Computed values

| crystal | symmetry | method | mean atomic volume [Å³ per atom] |
|---|---|---|---|
| Cs2CdTe2 | Ibam | r²SCAN | 46.5 |
| KCeSe4 | P4/nbm | PBEsol | 27.0 |
| Li4SrAs2 | R-3m | PET-OMAD-S+D3(BJ) (machine-learned potential) | 17.5 |
| CaY8 | I4/mmm | PET-MAD-S 1.6 (machine-learned potential) | 33.9 |
| Rh5Si2Ge | Pbam | MACE-MPA-0 (machine-learned potential) | 13.8 |
| Al2SiS | I-42d | r²SCAN | 21.6 |
| Ag3CuAl2 | P4mm | PET-OMAD-S (machine-learned potential) | 15.2 |
| Cu3AuIn8 | P422 | HSE06 | 20.6 |
| NbNiGe | Pnma | PBEsol | 13.9 |
| NaHf2ZrO6 | Cm | r²SCAN | 12.6 |
| YbMgSn | P-62m | r²SCAN | 25.8 |
| NaLiC2N2 | Pmc2_1 | PBEsol | 21.4 |